compound & space group & case & method & result \\
\hline
AuPt & P4/mmm & - & PBE & near-Fermi-level density of states (DOS, window half-width ≈ 0.2 eV) 0.798 states/eV per atom; Fermi velocity averaged over the Fermi surface 5.164 10⁵ m/s \\
tetragonal BiIn4P3 & I4mm & - & PBE & ΔE_mix vs. P4/nmm InBi and P4/nmm InP 40.13 meV per atom \\
trigonal C2SiTa(11-20) slab & P3m1 & film thickness 8.0 Å & PET-OMAD-S (machine-learned potential) & surface formation energy 2.18 J/m2 \\
TiO (titanium monoxide) & - & thin film exposing the (10-11) face, about 7 Å thick, with sulfur in place of the outermost oxygen & LDA & calculated band gap 0.00 eV \\